Computed values

According to HSE06+D3(BJ), neutral antisite tellurium on the gallium sublattice (site 2 of 3) in In5Ga3TeSe7 in P3m1 (48-atom simulation cell, with respect to the elemental phases) (remark: doubtful: it includes the strain energy of another functional's geometry) has an E_form of 2.57 eV.

According to AM05, a neutral vacancy on the strontium sublattice in Sr2Pt3InGe4 in P-4m2 (30-atom simulation cell, with respect to the elemental phases) (remark: doubtful: it includes the strain energy of another functional's geometry) has an E_form of 4.04 eV.

According to PBEsol, a neutral zirconium interstitial in MgZr3C2 in P63/mmc (36-atom simulation cell, with respect to the elemental phases) has an E_form of 0.76 eV.

According to r²SCAN+rVV10, a neutral C vacancy in Sc3C2Sb in P63/mmc (36-atom cell, from the pure elements) has an E_form of 0.05 eV.

According to HSE06, a neutral vacancy on the nitrogen sublattice (site 2 of 3) in Ga2Al4N3P3 in Cm (24-atom simulation cell, with respect to the elemental phases) (remark: doubtful: it includes the strain energy of another functional's geometry) has an E_form of 3.58 eV.

At the r2SCAN level, neutral antisite tin on the tellurium sublattice in SnGeSeTe in Pm (32-atom simulation cell, with respect to the elemental phases) (remark: doubtful: it includes the strain energy of another functional's geometry) shows an E_form of 1.29 eV.

According to HSE06, a neutral interstitial hydrogen atom in Co3Ni in P63/mmc (24-atom supercell, Co-rich conditions) (remark: doubtful: it includes the strain energy of another functional's geometry) has an E_form of -1.04 eV.

At the PET-OMat-S (machine-learned potential) level, neutral antisite aluminum on the yttrium sublattice in Y3AlO6 in R-3 (40-atom simulation cell, with respect to the elemental phases) shows an E_form of 2.86 eV.

At the r2SCAN level, a neutral zinc interstitial in Mg14ZnGa in P-6m2 (48-atom simulation cell, with respect to the elemental phases) (remark: doubtful) shows an E_form of 0.84 eV.

At the PBEsol level, a neutral vacancy on the gallium sublattice (site 1 of 2) in RaGa2SiSe6 in P1 (30-atom simulation cell, with respect to the elemental phases) shows an E_form of 3.14 eV.

According to r²SCAN+D3(BJ), a neutral vacancy on the gallium sublattice (site 3 of 6) in InGa6AsSb6 in P1 (42-atom simulation cell, with respect to the elemental phases) has an E_form of 2.56 eV.

At the r2SCAN level, a neutral vacancy on the tantalum sublattice (next to 5 Pd and 9 Ta) in Ta3Pd2 in I4/mmm (25-atom supercell, Pd-rich conditions) shows an E_form of 2.58 eV.

According to r²SCAN+D3(BJ), a neutral interstitial lithium atom in Hf2Pt3Se5Te5 in P1 (30-atom simulation cell, with respect to the elemental phases) has an E_form of -1.20 eV.

At the r2SCAN level, neutral antisite rhodium on the niobium sublattice in NbRhCo4 in F-43m (24-atom simulation cell, with respect to the elemental phases) (remark: doubtful: it includes the strain energy of another functional's geometry) shows an E_form of 0.74 eV.

At the LDA level, a neutral vacancy on the boron sublattice (site 3 of 3) in congolite (Fe3B7O13Cl) (48-atom simulation cell, with respect to the elemental phases) (remark: doubtful: it includes the strain energy of another functional's geometry) shows an E_form of 5.08 eV.

According to LDA, a neutral Ta interstitial in Ta3TiC2Sn2 in P3m1 (32-atom cell, from the pure elements) (remark: doubtful: it includes the strain energy of another functional's geometry) has an E_form of 5.74 eV.

According to r2SCAN, neutral antisite lanthanum on the gold sublattice (site 1 of 3) in La2Au4GaSi3 in P-4m2 (30-atom simulation cell, with respect to the elemental phases) has an E_form of 1.65 eV.

At the BEEF-vdW level, a neutral O interstitial in Zr2ZnGa3 in R-3m (24-atom cell, from the pure elements) (remark: doubtful: it includes the strain energy of another functional's geometry) shows an E_form of -1.43 eV.

According to r2SCAN, neutral antisite cadmium on the tellurium sublattice (next to 1 Cd and 3 Zn) in Cd3Zn3S4Te2 in Cm (36-atom simulation cell, with respect to the elemental phases) has an E_form of 2.27 eV.

At the HSE06 level, a neutral O vacancy in CrOF3 in P41 (40-atom cell, from the pure elements) shows an E_form of -0.03 eV.

At the PET-MAD-S 1.6 (machine-learned potential) level, a neutral vacancy on the hafnium sublattice in HfZrNb2Sn2 in I4mm (30-atom simulation cell, with respect to the elemental phases) shows an E_form of 2.71 eV.

At the rev-vdW-DF2 level, a neutral vacancy on the indium sublattice (site 2 of 2) in Sc4In2AlN7 in Cm (42-atom simulation cell, with respect to the elemental phases) (remark: doubtful: it includes the strain energy of another functional's geometry) shows an E_form of 4.51 eV.

According to r2SCAN, a neutral vacancy on the platinum sublattice in PtAl3 in Cmcm (32-atom supercell, Al-rich conditions) has an E_form of 1.32 eV.

At the r²SCAN+rVV10 level, a neutral vacancy on the germanium sublattice in SnGeTe2 in Fdd2 (32-atom simulation cell, with respect to the elemental phases) (remark: doubtful: it includes the strain energy of another functional's geometry) shows an E_form of 0.45 eV.

At the PBEsol level, a neutral Zn vacancy in LaZnSbO in R-3m (32-atom cell, from the pure elements) (remark: doubtful) shows an E_form of 0.47 eV.

At the HSE06 level, neutral antisite silicon on the tin sublattice in Zr5Sn3Si in P63/mcm (36-atom simulation cell, with respect to the elemental phases) (remark: doubtful: it includes the strain energy of another functional's geometry) shows an E_form of 0.00 eV.

According to LDA, neutral antisite carbon on the silicon sublattice (site 2 of 2) in MoSi7C8 in I-4m2 (32-atom simulation cell, with respect to the elemental phases) (remark: doubtful: it includes the strain energy of another functional's geometry) has an E_form of 4.50 eV.

At the LDA level, a neutral As interstitial in CsMg2Zn2As3 in Pmmm (32-atom cell, from the pure elements) (remark: doubtful: it includes the strain energy of another functional's geometry) shows an E_form of 1.32 eV.

At the r²SCAN+rVV10 level, a neutral vacancy on the cobalt sublattice (next to 4 B, 4 Co and 7 Fe) in Fe5Co3B4 in Cm (36-atom simulation cell, with respect to the elemental phases) (remark: doubtful: it includes the strain energy of another functional's geometry) shows an E_form of 2.04 eV.

According to LDA, a neutral interstitial carbon atom in AuAg5Te8 in I-4 (28-atom simulation cell, with respect to the elemental phases) (remark: doubtful: it includes the strain energy of another functional's geometry) has an E_form of 3.74 eV.

According to MACE-MPA-0 (machine-learned potential), a neutral vacancy on the palladium sublattice (site 3 of 4) in Pd7Cu4In in P-1 (24-atom simulation cell, with respect to the elemental phases) has an E_form of 1.19 eV.

At the LDA level, a neutral O vacancy (site 4 of 8) in Cd4Sn5GeO16 in P-1 (52-atom cell, from the pure elements) (remark: doubtful: it includes the strain energy of another functional's geometry) shows an E_form of 3.82 eV.